Simulation summary

Within HISS, HfPdSi [Pnma] is found to have a calculated gap between filled and empty levels of 0.000 eV.